Computed values

Q: What does r2SCAN+rVV10 give for tetragonal Al₂La₈Ba₂Sb₂O₃ (space group No. 123)?
A: The K_0 is 60 GPa.

Task: estimate the r²SCAN result for tetragonal RaSi₂S₅ (space group No. 122).
Answer: K_0 31 GPa

Q: What does r²SCAN give for tetragonal Nb₅Sr₂O₉ (space group No. 123)?
A: The K_0 is 198 GPa.

Task: estimate the r²SCAN result for NaAuIn3Sn (space group Cmcm).
Answer: K_0 50 GPa

Task: estimate the r2SCAN+U result for NiAl2O4 (space group P1).
Answer: K_0 220 GPa

Q: What does r²SCAN give for tetragonal NbCu₂AgTe₄ (space group No. 111)?
A: The K_0 is 29 GPa.

Task: estimate the r²SCAN result for orthorhombic La₂Si₃ (space group No. 44).
Answer: K_0 70 GPa

Task: estimate the r²SCAN result for tetragonal SnSc₂MgN₄ (space group No. 139).
Answer: K_0 194 GPa